Simulation summary

compound	space group	system	method	remark	enthalpy of formation [eV/atom]	expt.
silica	C2, no. 5	-	DFT (PBEsol)	doubtful: it includes the strain energy of another functional's geometry	-2.74	SiO2 (low-temperature quartz, P3121): formation enthalpy = -911.5 kJ/mol (298 K)
yttrium niobate	Cmmm, no. 65	-	LAK	doubtful: it includes the strain energy of another functional's geometry	-3.29	-
WZrS2Te2	P-6m2, no. 187	-	DFT-LDA	doubtful: it includes the strain energy of another functional's geometry	-0.81	-
In4PAs2Sb	Cm, no. 8	-	rSCAN	doubtful: it includes the strain energy of another functional's geometry	-0.32	-
Y3Au4	R-3	-	PET-OMat-S (machine-learned potential)	-	-0.90	-
PtGeAs	F-43m, no. 216	-	DFT-LDA	-	-0.28	-
Fe2MnNi9	Cmmm, no. 65	-	MACE-MPA-0 (machine-learned potential)	-	-0.10	-
BaGeZr2O6	Pmm2, no. 25	-	SevenNet-0 (machine-learned potential)	-	-2.80	-
WMo3Te8	Pmm2, no. 25	-	r2SCAN meta-GGA	doubtful: it includes the strain energy of another functional's geometry	-0.23	-
K2Li8TaNbO10	P1	-	DFT (PBEsol)	-	-2.33	-
Ta2Mo2TiC5	I4/mmm, no. 139	-	AM05	doubtful: it includes the strain energy of another functional's geometry	-0.42	-
W4S3Se5	P3m1	P3m1 order with 30% unlike pairs	PBE+D3(BJ)	-	-0.69	-
GaAlNP	P3m1, no. 156	-	DFT (PBEsol)	-	-0.41	-
Ga3PAs2	Cm, no. 8	Cm atomic arrangement	AM05	doubtful: it includes the strain energy of another functional's geometry	-0.34	-
In3N2Sb	Imm2	-	PET-OMat-S (machine-learned potential)	-	0.15	-
tin nitride	I-43d, no. 220	-	PET-MAD-S 1.6 (machine-learned potential)	-	0.21	-
HfSiC2	R3m, no. 160	-	vdW-DF-cx	-	-0.07	-
Ru2PS2Br	P21	-	PET-MAD-S 1.6 (machine-learned potential)	-	-0.51	-
Li2TaNbO6	C2, no. 5	-	r2SCAN meta-GGA	doubtful: it includes the strain energy of another functional's geometry	-2.85	-
CuInO2	P3m1	-	r2SCAN+D3(BJ)-ATM	-	-1.00	-
Sn2SbPCl2	-	isolated sheet	DFT (PBEsol)	-	-0.31	-
LaScSn	I4/mmm, no. 139	-	DFT (PBEsol)	-	-0.68	-
CoPtPd2Si4	Pm	-	BLYP	-	-0.38	-
CdSbSe3	C2/m, no. 12	-	revPBE+D3(BJ)	doubtful: it includes the strain energy of another functional's geometry	-0.17	-